Simulation summary

Task: estimate the PBEsol result for Ti3Bi (I4/mcm).
Answer: softest optical mode frequency at q = 0 (negative if unstable) 59.76 cm^-1

Q: What does EAM (force field) give for Pt3AgCu8 (C2/m)?
A: The softest optical mode frequency at q = 0 (negative if unstable) is 48.25 cm^-1.